First-principles data

LDA gives B2 IrAl a calculated electronic band gap of 0.00 eV.
r²SCAN+rVV10 gives C incorporated on the N sublattice (site 4 of 4) in Hf2Ti5N7 in C2/m (14.3% C substitution) a DOS within ~0.4 eV of E_F of 0.366 states/eV per atom.
PBE predicts that a neutral Si vacancy (next to 2 Ge, 3 Si and 5 W) in W3Ge2Si4 in Fmm2 (periodic cell with 27 atoms) has a DOS within ~0.4 eV of E_F of 0.349 states/eV per atom.
LDA gives HfSeTe in P3m1 a V/N of 25.3 Å³/atom.